DFT results

When PbHg4Te5 (lead mercury telluride) (I-4m2, no. 119) is calculated with HSE06, the calculated bandgap is 0.6 eV.

When AlB2-type titanium diboride (P6/mmm, no. 191) is calculated with r2SCAN (remark: doubtful), the 589 nm refractive index is 3.362.